Computed values

Calculations on FeB2 (P63/mmc) with PBEsol yield a density of states N(E) averaged over approximately EF ± 0.2 eV of 0.450 states/eV per atom.
With BEEF-vdW, we obtain for tetragonal Ti4Ag3 (I4/mmm) a density of states N(E) averaged over approximately EF ± 0.2 eV of 0.673 states/eV per atom.
With r2SCAN, we obtain for a (001) film of Pd2Au4In3 (about 8 Å thick (on the ordered crystal's own axes), with Ag for the outermost In) a density of states N(E) averaged over approximately EF ± 0.2 eV of 0.353 states/eV per atom.
With PBEsol, we obtain for the tetragonal Hf4CuZn(101) surface (P4/mcc) (7.9 Å thin film) a density of states N(E) averaged over approximately EF ± 0.2 eV of 1.049 states/eV per atom.
With r2SCAN, we obtain for the tetragonal YbNi4P2(001) surface (P4_2/mnm) (8.8 Å thin film) (remark: doubtful) a density of states N(E) averaged over approximately EF ± 0.2 eV of 1.124 states/eV per atom.
With PBEsol, we obtain for the (010) surface of SrFeN2 (P21/c) (15.3 Å film) a density of states N(E) averaged over approximately EF ± 0.2 eV of 0.501 states/eV per atom.
With optB88-vdW, we obtain for the tetragonal TiAl3N4(100) surface (I4/mmm) (6.2 Å thin film) a density of states N(E) averaged over approximately EF ± 0.2 eV of 0.410 states/eV per atom.
With r²SCAN+rVV10, we obtain for tetragonal Pd6CuAs (I4/mmm) a density of states N(E) averaged over approximately EF ± 0.2 eV of 0.553 states/eV per atom.
With LDA, we obtain for the tetragonal YMn2GeSi(100) surface (I4mm) (7.7 Å thin film) a density of states N(E) averaged over approximately EF ± 0.2 eV of 0.769 states/eV per atom, a degree of spin polarisation around EF of -26.32 % and a largest atomic spin magnetic moment of 2.484 Bohr magnetons.
With r²SCAN+SOC, we obtain for the tetragonal SrCuGaN(100) surface (P4/nmm) (15.0 Å thin film) a density of states N(E) averaged over approximately EF ± 0.2 eV of 0.322 states/eV per atom.
With PBEsol, we obtain for the tetragonal Ca5Pd4Ag(101) surface (P4/mmm) (13.7 Å thin film) (remark: doubtful) a density of states N(E) averaged over approximately EF ± 0.2 eV of 0.498 states/eV per atom.
Calculations on the hexagonal Ti6MnP2(10-10) surface (P-62m) (5.9 Å thin film) with r2SCAN (remark: doubtful) yield a density of states N(E) averaged over approximately EF ± 0.2 eV of 0.746 states/eV per atom, a degree of spin polarisation around EF of 0.29 % and a largest atomic spin magnetic moment of 1.278 Bohr magnetons.
With PBEsol, we obtain for tetragonal AgCu2Zn3 (P4/mmm) a density of states N(E) averaged over approximately EF ± 0.2 eV of 0.250 states/eV per atom.
Calculations on the orthorhombic TiTaW2(010) surface (Imm2) (6.8 Å thin film) with LDA yield a density of states N(E) averaged over approximately EF ± 0.2 eV of 1.180 states/eV per atom.
With r2SCAN, we obtain for the (110) surface of Sc5RuPd4 (P4/mmm) (9.1 Å film) (remark: doubtful) a density of states N(E) averaged over approximately EF ± 0.2 eV of 0.566 states/eV per atom.
With LDA, we obtain for the (100) surface of RuRh2Pt (I4/mmm) (5.7 Å film) a density of states N(E) averaged over approximately EF ± 0.2 eV of 1.385 states/eV per atom.
With optB88-vdW, we obtain for the cubic OsAl(110) surface (Pm-3m) (12.7 Å thin film) a density of states N(E) averaged over approximately EF ± 0.2 eV of 0.895 states/eV per atom.
Calculations on the tetragonal SrHfIr2Al(100) surface (I-4m2) (4.2 Å thin film) with PBEsol yield a density of states N(E) averaged over approximately EF ± 0.2 eV of 0.805 states/eV per atom.
With WC, we obtain for the hexagonal BaAuO2(11-20) surface (P6_3/mmc) (6.3 Å thin film) (remark: doubtful: a missing or small moment may come from starting with too little spin, or none) a density of states N(E) averaged over approximately EF ± 0.2 eV of 1.623 states/eV per atom.
With PBEsol, we obtain for the hexagonal Ca3RhIn3Ge2(10-10) surface (P-62m) (12.7 Å thin film) a density of states N(E) averaged over approximately EF ± 0.2 eV of 0.658 states/eV per atom.
Calculations on the hexagonal Au2Sb(0001) surface (P6_3/mmc) (12.8 Å thin film) with r²SCAN+SOC yield a density of states N(E) averaged over approximately EF ± 0.2 eV of 0.442 states/eV per atom.
With vdW-DF-C09, we obtain for the (100) surface of IrCuZnGa (I-4m2) (3.8 Å film) a density of states N(E) averaged over approximately EF ± 0.2 eV of 0.389 states/eV per atom.
Calculations on orthorhombic SrAu2AgGe (Imm2) with HSE06 yield a density of states N(E) averaged over approximately EF ± 0.2 eV of 0.366 states/eV per atom.
With r2SCAN, we obtain for the trigonal PtAg2(10-11) surface (P-3m1) (9.2 Å thin film) (remark: doubtful) a density of states N(E) averaged over approximately EF ± 0.2 eV of 0.385 states/eV per atom.
Calculations on the tetragonal Sc5Al3(100) surface (I4/mmm) (10.9 Å thin film) with r2SCAN yield a density of states N(E) averaged over approximately EF ± 0.2 eV of 1.089 states/eV per atom.
Calculations on the tetragonal TaCo4Al5(110) surface (P4/mmm) (4.0 Å thin film) with WC yield a density of states N(E) averaged over approximately EF ± 0.2 eV of 1.067 states/eV per atom.
With r²SCAN+D3(BJ)-ATM, we obtain for orthorhombic LaRhSn2 (Cmcm) a density of states N(E) averaged over approximately EF ± 0.2 eV of 0.441 states/eV per atom.
With LDA, we obtain for the trigonal RbMnVCl6(11-20) surface (P312) (12.6 Å thin film) a density of states N(E) averaged over approximately EF ± 0.2 eV of 0.598 states/eV per atom, a degree of spin polarisation around EF of 100 % and a largest atomic spin magnetic moment of 4.320 Bohr magnetons.
With r2SCAN, we obtain for the L12 TaRh3(111) surface (Pm-3m) (4.4 Å thin film) a density of states N(E) averaged over approximately EF ± 0.2 eV of 1.010 states/eV per atom.
With r²SCAN+SOC, we obtain for the orthorhombic TaVWSi6(110) surface (Fmm2) (7.9 Å thin film) a density of states N(E) averaged over approximately EF ± 0.2 eV of 0.450 states/eV per atom.
Calculations on the (100) surface of SrMoNiP2 (I-4m2) (7.8 Å film) with HISS (remark: doubtful: a missing or small moment may come from starting with too little spin, or none) yield a density of states N(E) averaged over approximately EF ± 0.2 eV of 0.312 states/eV per atom.
Calculations on a slab cut parallel to the (010) plane of Ni5Si (around 11 angstroms thick, outermost nickel swapped out for copper) with LDA yield a density of states N(E) averaged over approximately EF ± 0.2 eV of 0.869 states/eV per atom.